Computed values

DD-PBE0 predicts that H_i in amorphous InGaZnO₄ with a low mass density of 5.53 g/cm³ (N = 168 atoms, sample 4, EF − E_CBM = 0, with respect to ½H₂) (remark: a learned potential made the glass; not checked against measurements; corrected for the glass's own relaxation) has a formation energy of the energetically most favourable site, charge +1 of -0.50 eV.